With RPBE//rev-vdW-DF2, we obtain for the reaction Ru(CH3NC(CH3)NCH2)(Me-amd)(CO)2* → Ru(Me-amd)(CO)2* + CH3NC(CH3)NCH2* on Ru(10-11) (Me-amd: N,N'-dimethylacetamidinate) (remark: the top lies below the separated reactants or products) a forward barrier E_a,fwd, referenced to the adsorbed reactant of -0.39 eV.
Calculations on the elementary step CH3C(CH3)NH* + * → CH3C(CH3)N* + H* on Mo(110) with RPBE//rev-vdW-DF2 yield a forward barrier E_a,fwd, referenced to the adsorbed reactant of 0.55 eV and an E_a,app (from the gas-phase reactant) of -0.27 eV.